Simulation summary

Q: What does r²SCAN+rVV10 give for the band of the Si-O stretch of O bonded to Hf and Si (mixed with the bend of OH bonded to Hf and Si; motion of the slab's own bonds; the lower in wavenumber of 2 such; one mode per cell) at the reacting site before the step O-H* + (O)2HfCl2* → (O)3HfCl* + HCl (earlier: HfCl4 binds at O-H and loses Cl as HCl, then the grafted group loses Cl as HCl to another O-H) on amorphous SiO2 with 4.1 OH/nm² (1.5 nm² cell) (remark: not checked against measurements; one small patch, and a learned potential made the glass)?
A: The IR intensity per cell with the field normal to the surface is 13 km/mol.

Q: What does r²SCAN+rVV10 give for the band of the twist of SiH2 bonded to two Si (mixed with the rock of SiH3 bonded to Si; one mode per cell) at the reacting site after the step Si2H6(g) → Si2H5* + H* (at two bonded surface atoms (bare Si and bare Si)) on Si(110) slab with H atoms on the remaining surface sites (1.3 nm² cell) (remark: not checked against measurements; this method's intensities are noisy on Si and Ge, and weak ones by twofold or more; the product may have lower forms)?
A: The IR intensity per cell with the field normal to the surface is 5.1 km/mol.

Q: What does rev-vdW-DF2 give for the band of the twist of NH2 bonded to Mo and Si (mixed with the wag of NH2 bonded to Mo and Si; one mode per cell) at the reacting site after the step Mo(CO)6 → Mo(CO)5* + CO on β-Si3N4(0001) with 6.0 NH2/nm² and 6.0 NH/nm² (1.5 nm² cell) (remark: not checked against measurements; the product may have lower forms)?
A: The IR intensity per cell with the field normal to the surface is 27 km/mol.